DFT results

## β-BeO
PBEsol, Reuss's bound at 300 K results
PBEsol Reuss bulk modulus KR at 300 K: 194 GPa
experiment: BeO (wurtzite, P63mc): bulk modulus 224 GPa

## ClCrMnTe₂ (#160)
r²SCAN+rVV10 results
mean atomic volume: 25.1 Å³ per atom

## Ca₂H₆Mn (#225)
DFT (r2SCAN) results
ω_max(Γ) without LO-TO splitting: 1680 cm-1
frequency of the lowest-lying optical mode: 207 cm-1
frequency of H vibrating in phase with its periodic images: 1157 cm-1

## NaSrPt2H6 (P4/mmm)
DFT (r2SCAN) results
density: 8.16 g/cm^3
energy above the lowest-energy combination of other phases: 60 meV/atom
atomization energy per atom: 3.32 eV/atom
Fermi-level density of states: 0.12 per eV per atom